First-principles data

Formula & Symmetry & System & Theory & Result \\
\hline
Rb$_{4}$OBr$_{2}$ & I4/mmm, no. 139 & (100) facet, t$_{film}$ = 8.1 Å & WC & calculated smallest direct gap 0.560 eV \\
Hf$_{2}$Zr$_{2}$SnS$_{10}$ & C2/m, no. 12 & 2D sheet, 2-layer slab & r2SCAN+D3(BJ) & mean distance to the nearest neighbour 2.536 Å; height between the outermost atoms 9.075 Å; mean spacing of the layers 5.912 Å \\